Task: estimate the HSE06 hybrid DFT result for neutral interstitial hydrogen in Sc5Ir3 (P63/mcm) (32-atom cell, Ir-rich) (remark: doubtful: it includes the strain energy of another functional's geometry).
Answer: E_form -0.80 eV

Task: estimate the HSE06 hybrid DFT result for a neutral Ni vacancy (next to 1 Co, 3 Mn and 8 Ni) in MnCoNi6 (C2/m) (32-atom cell, from the pure elements) (remark: doubtful: it includes the strain energy of another functional's geometry).
Answer: E_form 1.53 eV